Computed values

We ran RPBE at r2SCAN's lattice on an interstitial H atom complexed with an O-site vacancy in monoclinic ZrO2 (net charge 0, oxygen site of coordination number 3, defect symmetry C1) (remark: the H fills the vacancy) and found that its mean distance from H to 3 Zr neighbours (for the defect's H) is 2.135 Å.